Calculated properties

compound & symmetry & case & method & volume per atom [A^3/atom] \\
\hline
AgO$_{5}$SeV & Pbcm, No. 57 & -0.75% (100) biaxial strain & MACE-MPA-0 (machine-learned potential) & 14 \\
Ta6AlSb & Pm-3 & - & PBE & 18 \\